An isolated sheet of monoclinic TaCo2Te3 in P2_1/m (2 ML) was studied in r2SCAN+rVV10, where its DOS near E_F (about ±0.2 eV) equals 0.366 states/eV per atom, its near-E_F spin polarization equals -42.05 % and its largest on-site spin moment equals 1.607 μB.